Calculated properties

Compound, Symmetry, System, Theory, Calculated bandgap energy [eV]
Sr2Cu3O5, Cmmm, "(100) facet, 7.8 Å thick film", r2SCAN+D3(BJ), 0.00
InAl4As3Sb2, Imm2, "(010) facet, 8.4 Å thick film", hybrid DFT (HSE06), 1.40
Ta8Co3NiAl12, R-3m, -, BEEF-vdW, 0.00
Mg3SSe2, Immm, "(001) facet, 11.4 Å thick film", BEEF-vdW, 1.31
Pt4Au, I4/m, "(110) facet, 13.3 Å thick film", optPBE-vdW, 0.00
AgFeAsO4, I-4, -, hybrid DFT (HSE06), 1.66
Ga4AlN2As3, R3m, "(11-20) facet, 3.7 Å thick film", HISS, 2.96
Cu2CdIn2Se5, Cm, -, DFT (r2SCAN), 0.00
ZnInSn, F-43m, "(110) facet, 18.6 Å thick film", HISS, 0.00
HgTlCl, P4/nmm, -, hybrid DFT (HSE06), 0.00
titanium orthosilicate, I4_1md, -, GW (G0W0@HSE06), 3.84
V4AlB5, Amm2, -, TM, 0.00